Calculated properties

Formula & Space group & Case & Method & Remark & Magnetic moment per atom [Bohr magnetons per atom] \\
\hline
SnNi$_2$S$_3$ & P$\bar{3}$m1 & - & rev-vdW-DF2 & doubtful & 0.04 \\
MnRh2Al & Fm-3m & (110) surface, 4.2 Å film & optB86b-vdW & - & 1.10 \\
Fe3Sn & - & (10-10) film, about 9 Å thick & HSE03 & - & 2.07 \\
MnFe$_2$Ni$_2$ & R$\bar{3}$m & (0001) surface plane, slab thickness = 12.0 Å & LDA & - & 1.95 \\
LiCe$_2$O$_3$H & Immm & (100) surface plane, slab thickness = 6.9 Å & BEEF-vdW & - & 0.27 \\
Fe$_2$Co$_5$Ge & Pbam & (100) surface plane, slab thickness = 9.7 Å & r2SCAN & - & 1.80 \\
WMn$_2$Ga & Fm$\bar{3}$m & (110) surface plane, slab thickness = 8.3 Å & mBEEF & - & 1.19 \\
CoNi$_5$ & P2/m & (001) surface plane, slab thickness = 6.0 Å & PBEsol+SOC & - & 0.83 \\
GdCu$_4$Ga & F$\bar{4}$3m & - & HSE06 & - & 1.17 \\
Pt2Ni8Ga & C2/m & - & PBEsol & - & 0.31 \\
CrRu$_5$Si$_4$ & P4/mmm & - & r2SCAN & not the ground state & 0.25 \\
MnCo$_2$ & Cmcm & (001) surface plane, slab thickness = 3.9 Å & PBEsol & - & 0.80 \\
Ti$_2$Co & I4/mmm & - & BEEF-vdW & - & 0.09 \\
Pt$_5$Ni$_4$Cu & P4/mmm & (110) surface plane, slab thickness = 3.8 Å & LDA & - & 0.43 \\
CrFe$_3$Ir$_4$ & I4/mmm & (100) surface plane, slab thickness = 9.3 Å & PBEsol & doubtful & 0.78 \\
Tl2MnSnCl6 & R-3 & (11-20) surface, 14.8 Å film & HSE12 & not the ground state & 0.50 \\